Calculated properties

r2SCAN predicts that monoclinic Au4MgZr (space group No. 12) has a Bader partial charge averaged over Mg sites of 1.64 e, a Bader partial charge averaged over Zr sites of 1.86 e and a Bader partial charge averaged over Au sites of -0.88 e.
r2SCAN+rVV10 predicts that C20H22CuO4 (space group P-1) has a Bader partial charge averaged over Cu sites of 1.20 e, a Bader partial charge averaged over H sites of 0.03 e, a Bader partial charge averaged over C sites of 0.14 e and a Bader partial charge averaged over O sites of -1.17 e.
r2SCAN gives monoclinic In2Pd3Zn2 (space group No. 12) a Bader partial charge averaged over Pd sites of -0.61 e, a Bader partial charge averaged over Zn sites of 0.31 e and a Bader partial charge averaged over In sites of 0.61 e.
r2SCAN gives tetragonal MnNb4Ru3 (space group No. 123) a Bader partial charge averaged over Nb sites of 1.03 e, a Bader partial charge averaged over Mn sites of -0.66 e and a Bader partial charge averaged over Ru sites of -1.15 e.
r2SCAN gives tetragonal AgLa2OSc (space group No. 123) a Bader partial charge averaged over La sites of 1.12 e, a Bader partial charge averaged over Sc sites of 0.91 e, a Bader partial charge averaged over Ag sites of -1.64 e and a Bader partial charge averaged over O sites of -1.51 e.
r2SCAN+rVV10 gives monoclinic CrMo2Te6 (space group No. 12) a Bader partial charge averaged over Cr sites of 0.93 e, a Bader partial charge averaged over Mo sites of 0.66 e and a Bader partial charge averaged over Te sites of -0.38 e.
r2SCAN predicts that tetragonal Au5GaSr (space group No. 119) has a Bader partial charge averaged over Sr sites of 1.46 e, a Bader partial charge averaged over Au sites of -0.42 e and a Bader partial charge averaged over Ga sites of 0.65 e.
r2SCAN gives Sc10Sn4N3 (space group I4/mmm) a Bader partial charge averaged over Sc sites of 1.48 e, a Bader partial charge averaged over Sn sites of -2.16 e and a Bader partial charge averaged over N sites of -2.06 e.
r2SCAN+rVV10 gives KSbP2Se6 (space group P21) a Bader partial charge averaged over K sites of 0.83 e, a Bader partial charge averaged over Sb sites of 1.07 e, a Bader partial charge averaged over P sites of 0.41 e and a Bader partial charge averaged over Se sites of -0.45 e.
r2SCAN predicts that tetragonal Co3Ir4Ru (space group No. 123) has a Bader partial charge averaged over Co sites of 0.46 e, a Bader partial charge averaged over Ru sites of 0.30 e and a Bader partial charge averaged over Ir sites of -0.42 e.
r2SCAN gives monoclinic La2O6S (space group No. 15) a Bader partial charge averaged over La sites of 2.20 e, a Bader partial charge averaged over S sites of 4.08 e and a Bader partial charge averaged over O sites of -1.41 e.
r2SCAN+rVV10 predicts that tetragonal AgCaCl4 (space group No. 109) has a Bader partial charge averaged over Ag sites of 0.87 e, a Bader partial charge averaged over Ca sites of 1.61 e and a Bader partial charge averaged over Cl sites of -0.62 e.